First-principles data

gas-phase insertion Si(CH3)3(N(CH3)2) + SiHCl → CH3N(CH3)Si(CH3)2SiHClCH3 | PW6B95-D3(BJ)//ωB97X-D3(BJ) | reaction enthalpy ΔHr (298 K) -191.7 kJ mol⁻¹
tantalum nitride (P-6m2), (10-11) cleavage, WC prototype, cleavage through the 1.59 Å interlayer gap, complementary Ta and N terminations | r2SCAN | broken-bond density 26.6 per nm² | longitudinal elastic constant normal to the plane 702 GPa
the reactant complex of the gas-phase protolysis BBr3 + HN(CH3)2 → BBr2N(CH3)2 + HBr, singlet | ωB97M-V//ωB97X-D3(BJ) (remark: not checked against measurements) | enthalpy minus the summed enthalpies of the isolated reactants, all at 298 K -146.6 kJ mol⁻¹
amorphous InGaZnO_x (In/Ga/Zn molar ratio 4/2/3), O atom (bonded to 1 Ga and 2 Zn; 2.78 Å from the defect) at an O vacancy holding one H (charge -1; as H on metal; the missing O was bonded to 2 In and 2 Zn; nearest metals In at 1.7 Å, In at 2.1 Å, Zn at 2.3 Å, Zn at 2.3 Å and In at 3.2 Å) | HSE06 on r²SCAN geometries (remark: such values missed their lab check; a learned potential made the glass; metals trap two of the electrons, and in HSE06 such forms are almost never as stable as charge +1) | electric quadrupole coupling constant C_Q of the O-17 nucleus 5.42 MHz
a-SiC:H with 42 at.% H (modeled as Si40C44H60), reaction Si-Si + H2S → Si-SH + H-Si of one molecule with one Si-Si bond, local geometry of one site picked for a low-lying saddle point: 2.4 Å bond from the attacked Si (bound to 3 C, 1 Si) to the leaving Si (bound to 3 C, 1 Si, angles to the bond 96°, 101° and 118°) | rev-vdW-DF2 on r²SCAN+rVV10 geometries (remark: the same calculation in r2SCAN+rVV10 missed its lab check on reaction energies; the glass is a bond-switching model; other bonds change too) | product-state energy with the free molecule plus empty glass as the zero of energy (negative = more stable) 0.33 eV
Au_2 cluster on the clean InP(110) surface, most favorable stacked or standing-up configuration | r²SCAN+rVV10 | min. d(Au–Au), intracluster 2.50 Å | shortest bond length to surface P 2.32 Å | Q_Bader of the cluster -0.36 e | Σm_Hirshfeld over the cluster atoms (spin only) 0.0 Bohr magnetons | energy to detach the cluster from the support with its shape held frozen (positive if bound) 2.17 eV
α-alumina, N–Si defect pair (N_O–Si_Al), defect charge +1, C1 point symmetry | HSE06 at r²SCAN's lattice | ⟨d(Si–O)⟩ over 3 O neighbors of the defect Si 1.790 Å | bond length r(N–Si) in the defect centre 1.795 Å
dissociation SiCl4* → SiCl3* + Cl* on the mixed Ru/Si-terminated RuSi(110) surface (CsCl structure) precovered with 2.1 tmm per nm², 0.97 nm² cell, tmm: trimethylenemethane | harmonic transition-state theory on RPBE//rev-vdW-DF2 (remark: may be too fast, as any rise to the separated fragments isn't counted; DFT didn't follow the whole path; the reactant is unbound in this method, so this means little) | log10 of the forward rate coefficient in s⁻¹ at 200 °C -0.5 | log10 of the forward rate coefficient in s⁻¹ at 300 °C 1.8 | log10 of the forward rate coefficient in s⁻¹ at 400 °C 3.4
a (101) superlattice of rutile TiO2 and HfO2, 3 and 1 cation planes in turn, stress-free, space group P21/c, the ideal rutile cell's axes, single domain at 0 K and fixed strain | r²SCAN+rVV10 with PBEsol's Born charges and ε∞ (remark: this method missed its lab check; the rutile cell can't hold a distortion that may lower it; functionals disagree on whether it's polar; undoped rutile TiO2 comes out much too soft) | effective dielectric permittivity across the layers for a field swing of ±1 MV/cm 98.5 | dielectric polarisation induced along the layer normal by a 1 MV cm⁻¹ field 8.63 μC/cm² | dielectric energy density under a field of 1 MV/cm applied normal to the layers 4.28 J/cm³
amorphous InGaZnO_x (In/Ga/Zn molar ratio 1/3/6), O atom (bonded to 2 Ga and 1 Zn; 2.57 Å from the defect) at an O vacancy holding one H (charge +1; as H on metal; the missing O was bonded to 1 Ga and 3 Zn; nearest metals Zn at 1.7 Å, Zn at 2.1 Å, Ga at 2.7 Å, Zn at 2.7 Å and Ga at 3.5 Å) | r2SCAN (remark: such values missed their lab check; a learned potential made the glass) | electric quadrupole coupling constant C_Q of the O-17 nucleus 5.90 MHz | electric-field-gradient (EFG) asymmetry η 0.29
SiH3Cl(ads) → SiH2Cl(ads) + H(ads) on WSi2(112) (tetragonal, Si termination, O precoverage 12.9 nm⁻²), lateral cell area: 1.24 nm² | optB88-vdW//rev-vdW-DF2 (remark: the same calculation in rev-vdW-DF2 missed its lab check on clean surfaces' barriers; the surface itself rearranges; may include a further rebuilding of the surface; it binds differently on the clean surface; the clean surface's value is doubtful) | transition-state destabilisation relative to the clean surface, both energies referenced to the gas (positive = less stable) 0.72 eV
diffusion of the pair of substitutional Cu and a vacancy on Ni sites along the Σ5 (310)[001] symmetric tilt grain boundary in CsCl-type NiAl | r2SCAN (remark: not checked against measurements) | E_seg relative to the same defect in bulk NiAl (negative = bound) -0.42 eV
bromine diffusion along the CSL heterointerface of Rh(111) and Al-terminated α-phase Al2O3(0001), 3:1 coincidence cell, rotation angle 30°, Al2O3 strained by -2.2% and -2.2% | r2SCAN (remark: this method missed its lab check; an idealized interface; the cell's two interfaces act on each other across the thin layer) | migration energy of the Br–vacancy pair on Rh sites along [-101] 2.11 eV | migration energy of the Br–vacancy pair on Rh sites along [1-21] 2.11 eV
diffusion of the pair of substitutional S and a vacancy on Si sites along the coincidence interface of tetragonal MoSi2(110) with Si-terminated 3C-SiC(111), matched at 4:9 surface cells, rotated by 0.1°, SiC strained by -2% and -2.3% | PBEsol (remark: the same calculation in r2SCAN missed its lab check; an idealized interface) | E_seg relative to the same defect in bulk MoSi2 (negative = bound) -1.63 eV
t-phase ZrO2 (P42/nmc) with 18.8% Tb (cation-site basis) and 4.69% compensating O vacancies (O-site basis), no applied stress, one SQS realization with cell contents Zr26Tb6O61 | PBEsol (remark: not checked against measurements; nearer to cubic than to tetragonal) | shortest axis of the pseudocubic unit cell 5.133 Å | intermediate edge length of the pseudocubic cell 5.140 Å | longest edge of the pseudocubic cell 5.140 Å
zinc-blende GaP (F-43m), vacancy of P next to interstitial H, charge -1, spin 1/2, about Cs symmetry, nucleus: Ga with 4 P at 2.36 to 2.37 Å, 3.96 Å from the atom with the most spin, mean of 2 alike | HSE06 (remark: the isotropic part lacks core polarization) | Fermi contact term for ⁶⁹Ga 98.0 MHz | ⁶⁹Ga anisotropic hyperfine parameter b (A∥ = a + 2b) 4.96 MHz
cyclo[CH2CH2CH2CH2CH2](ads) → cyclo[CH2CH2CH2CH2CH](ads) + H(ads) over Si-terminated Mo5Si3 (110) | optB88-vdW//rev-vdW-DF2 (remark: the same calculation in rev-vdW-DF2 missed its lab check) | transition-state energy relative to the adsorbed reactant 1.15 eV | transition-state energy relative to the gas-phase reactant 0.59 eV
hydroxylated α-cristobalite SiO2(101) (single silanols, 4.9 OH/nm²), band of the bend of OH bonded to Hf and Si (one mode per cell) at the reacting site after the step Hf-O-H* + GaMe3 → Hf-O-GaMe2* + CH4 (earlier: HfCl4 binds at O-H and loses Cl as HCl, then H2O replaces the grafted group's Cl with OH, releasing HCl (three times)), A_cell = 1.6 nm² | PBEsol (remark: not checked against measurements; the product may have lower forms) | infrared intensity per cell for polarization perpendicular to the surface 20 km/mol
a Si dangling bond (backed by two Si and one O) with As in place of the Si near the interface of SiO2 on Si0.75Ge0.25(001) strained to Si, 0.8 Å into the Si0.75Ge0.25 from interface 2 | HSE06 (remark: one site in one model; one charge is only metastable; this method missed its lab check) | 0/-1 CTL relative to the Si0.75Ge0.25 VBM 1.99 eV | 0/-2 CTL relative to the Si0.75Ge0.25 VBM 1.65 eV | -1/-2 CTL relative to the Si0.75Ge0.25 VBM 1.30 eV
amorphous InGaZnO4 with 6.9 OH/nm², band of the Zr-O stretch of O bonded to two Zn and Zr (one mode per cell) at the reacting site before the step O-ZrCl3* + H2O → O-ZrCl2(OH)* + HCl (earlier: ZrCl4 binds at O-H and loses Cl as HCl), A_cell = 1.2 nm² | rev-vdW-DF2 (remark: such values missed their lab check in r2SCAN+rVV10; one small patch, and a learned potential made the glass; other bonds also changed, which the equation doesn't show) | harmonic normal-mode frequency 673 cm⁻¹
(NH2 + H)/Si(100)-(2×1) (one pair per dimer, all NH2 on one side of the row), Cl atom (bonded to 3 F, and to N of the surface) of intact adsorbed ClF3, adsorbed at a surface density of 0.85 × 10¹⁴ per cm² | PBEsol ΔSCF on r²SCAN+rVV10 geometries (remark: at best metastable, as a reacted form is lower; less sure, as electrons probably drifted into a level that the hole pulls down) | Cl 2p3/2 core ionization energy (relative to the vacuum level of the surface with no adsorbate, calibrated using one experimental peak) 206.70 eV
In2O3 (amorphous), O atom (bonded to 3 In; 3.83 Å from the defect) at an O vacancy (charge +2; the missing O was bonded to 4 In; nearest metals In at 2.2 Å, In at 2.6 Å, In at 2.7 Å, In at 2.8 Å and In at 3.6 Å) | r2SCAN (remark: such values missed their lab check; a learned potential made the glass; includes a lasting rearrangement of the glass) | electric quadrupole coupling constant C_Q of the O-17 nucleus 5.46 MHz | electric-field-gradient (EFG) asymmetry η 0.28
zirconium carbide (Fm-3m), migration of the Re interstitial | PBEsol on r²SCAN geometries (remark: not checked against measurements) | 3D migration barrier 0.26 eV | highest saddle-point energy along the Re diffusion path relative to bulk Re 9.32 eV
amorphous phase of Nb2O5, reaction Nb-O + H2S → Nb-SH + H-O of one molecule with one Nb-O bond, in the transition-state structure for one 2.01 Å bond of the attacked NbO5 unit, selected for a low-energy TS, the leaving O bridging 2 Nb at an angle of 151° | r²SCAN+rVV10 (remark: a learned potential made the glass; other bonds change too; the attacked bond doesn't fully break) | imaginary frequency ν‡ with the rest of the glass network frozen 751 cm⁻¹ | Nb–O distance for the scissile bond (attacked to departing atom) 2.11 Å | d(Nb–S) between the attacked atom and the S from the molecule 3.01 Å | r(S_mol···H_transferred) 1.52 Å | O(leaving)–H(transferred) distance 1.36 Å
reaction of H3O⁺(aq) with the GeO2 model cluster Ge(OGeH3)(OH)2-OGeH3 that hydrolyzes the Ge–O bond, 3 added explicit waters, c(etchant) = 1 mol/L, along the associative path | ωB97M-V/SMD//B3LYP-D4 (remark: this method missed its lab check; probably too high, as the hydronium must stay beside the bond) | Eel(reactant complex) − Eel(separated reactants) -52.5 kJ mol⁻¹ | ΔEel(separated reactants → TS1, Ge–O formation + H transfer) -27.5 kJ mol⁻¹ | electronic energy of the first intermediate (adduct) relative to the separated reactants -45.5 kJ mol⁻¹ | electronic energy of the second saddle point (H transfer) relative to the separated-reactant asymptote -29.1 kJ mol⁻¹ | relative electronic energy of the second intermediate (adduct, separated reactants set to zero) -35.6 kJ mol⁻¹ | ΔE(TS3, Ge–O cleavage) relative to isolated reactants -32.2 kJ mol⁻¹
ZrO2 (Pca2₁), (011) film, -2% biaxial strain, homogeneous switching with exchange of the polar and spacer layers | r2SCAN (remark: not checked against measurements) | switching barrier Eb 34.5 meV per formula unit | half the switched polarization along c 56.3 μC/cm²
amorphous CaMgSi2O6, reaction Mg-O + NH3 → Mg-NH2 + H-O of one molecule with one Mg-O bond, at one 1.99 Å bond picked as typical, with the attacked Mg bonded to 5 O, and the leaving O to 1 Si, 1 Mg and 1 Ca at angles of 101° and 114° to the bond | PBE0-D3(BJ) on r²SCAN+rVV10 geometries (remark: barely checked against measurements; a learned potential made the glass; other bonds change too; probably about 0.2 eV too low, to judge by coupled cluster on molecules; the search is unsure in glasses with a metal; includes the molecule's move from another atom, where it may react more easily; the product is barely a minimum) | E_act with respect to the molecule's most favorable state next to the bond 1.91 eV
reaction Ru(CO)* → Ru* + CO* on Al-terminated RuAl(100) precovered with 16.7 O per nm², lateral cell area: 1.07 nm² | r²SCAN+rVV10//rev-vdW-DF2 (remark: the same calculation in rev-vdW-DF2 missed its lab check on clean surfaces' barriers; the surface itself rearranges; the layer rearranges into a lower form than its reference; the layer has a lower arrangement that the search missed; may include the slab's own magnetism; counts from the reactant's rearranged layer; the top may be too high, as its layer is in a higher form than the reactant's; only an estimate, as no saddle converged) | transition-state energy relative to the adsorbed reactant 1.34 eV
a Si vacancy near the interface of Si2N2O on Si(001), 5.2 Å into the Si from interface 1, at a site bonded to 4 Si | TASK (remark: one site in one model; one charge is only metastable; the same calculation in HSE06 missed its lab check) | +2/0 trap level above the silicon valence band edge -0.49 eV
wurtzite AlN (P63mc), Zn on Al's site next to Zr on Al's site, charge -1, spin 1/2, about Cs symmetry, nucleus: Al with 4 N at 1.86 to 1.91 Å, 3.32 Å from the atom with the most spin, mean of 2 alike | PBEsol on HSE06 geometries | quadrupole coupling constant CQ(²⁷Al) -3.17 MHz | spin-up minus spin-down electron count in the atom's Voronoi cell 0.014 electrons
rutile titanium dioxide (P4_2/mnm), Pt substituting for Ti, total magnetic moment 1 μB for q = +1 and 0 μB for q = 0 | HSE06 (remark: depends on the cell's size; such energies were too low in their lab check) | vertical emission energy for radiative electron capture at charge state +1 1.82 eV
bare Mo(110) slab, one impact of a neutral 50 eV Ar atom, normal incidence, impact parameters 1.56 Å and 1.68 Å to two topmost Mo atoms, T = 0 K | r²SCAN molecular dynamics (remark: not checked against measurements; a longer run might end differently; one trajectory, not a mean) | number of broken bonds remaining in the slab 0.00